Simulation summary

IrPTe (P213, #198), p-type conduction by r2SCAN + spin-orbit coupling (remark: The undoped crystal's own electrons and holes change the coefficient by 10 μV/K or more up to 10¹⁸ per cm³ at 900 K, and the second set's often at heavier doping and lower temperature too. Those values hang on the gap, and on giving electrons and holes the same relaxation time. r2SCAN usually makes a gap too narrow. HSE06 gives these bands a gap of 1.45 eV) => maximum power factor per unit relaxation time (PF/τ) at room temperature 17 ×10¹⁰ W/(m K² s), maximum power factor per unit relaxation time (PF/τ) at 600 K 43 ×10¹⁰ W/(m K² s), maximum power factor per unit relaxation time (PF/τ) at 900 K 60 ×10¹⁰ W/(m K² s)